Simulation summary

formula & system & method & remark & result \\
\hline
OH-terminated SiO$_{2}$(101) (α-cristobalite, single silanols, 4.9 OH nm⁻²) & etch step (*O)3SiF + HF(g) → (*O)2SiF2 + *OH (HF breaking the Si-O back bond; biaxially strained by -4%), 1.50 nm² supercell & transition-state theory on HSE06-D3(BJ)//r²SCAN+rVV10 with a ωB97M-V cluster correction & r2SCAN+rVV10 missed its lab check on barriers & log10 of the rate of crossing the barrier in s⁻¹ (from the gas at 1 Torr, per free site, 250 °C) -8.0; log10 of the rate of crossing the barrier in s⁻¹ (from the gas at 1 Torr, per free site, 600 °C) -3.7; log10 of the rate constant of crossing the barrier in s⁻¹ (from the adsorbed state, 25 °C) -15.9; log10 of the rate constant of crossing the barrier in s⁻¹ (from the adsorbed state, 250 °C) -3.8; log10 of the rate constant of crossing the barrier in s⁻¹ (from the adsorbed state, 600 °C) 2.7 \\
bare AlN(10-10) & etch step CF4(g) → CF2 (on 1 N) + 2 F (each on 1 Al), with the surface's Al-N formed, and Al-N parted (CF4 breaking its C-F bond), 0.93 nm² cell & transition-state theory on HSE06-D3(BJ)//r²SCAN+rVV10 & not checked against measurements; a lower path may exist; crowded by its periodic images & log10 of the rate of crossing the barrier in s⁻¹ (from the gas at 1 Torr, per free site, 25 °C) -17.0; log10 of the rate of crossing the barrier in s⁻¹ (from the gas at 1 Torr, per free site, 250 °C) -8.2; log10 of the rate of crossing the barrier in s⁻¹ (from the gas at 1 Torr, per free site, 600 °C) -3.2; log10 of the rate constant of crossing the barrier in s⁻¹ (from the adsorbed state, 25 °C) -10.8; log10 of the rate constant of crossing the barrier in s⁻¹ (from the adsorbed state, 250 °C) -0.4; log10 of the rate constant of crossing the barrier in s⁻¹ (from the adsorbed state, 600 °C) 5.2 \\